We ran r²SCAN on Co3Ni2Pt4 in C2/m, #12 and found that its Co 3d partial density of states at the Fermi level per eV per Co atom is 0.80, its Ni 3d partial density of states at the Fermi level per eV per Ni atom is 0.81 and its Pt 5d partial density of states at the Fermi level per eV per Pt atom is 0.36.
When Nd2MoO4(SeO3)2 in P-1, #2 is calculated with r²SCAN, the Vzz at the Mo nucleus is 6.52 ×10²¹ V/m², the asymmetry parameter η of the Mo EFG tensor is 0.64, the Mo NQCC (absolute value) is 3.47 MHz and the maximum molybdenum nuclear quadrupole resonance (NQR) frequency is 0.974 MHz.
When TaFePd14 in P4/mmm, #123 is calculated with r²SCAN, the formation energy from the elements is -0.20 eV per atom.
We ran r²SCAN on ordered Ta0.5Nb0.5Co2 in F-43m, #216 and found that its formation energy from the elements is -0.09 eV per atom.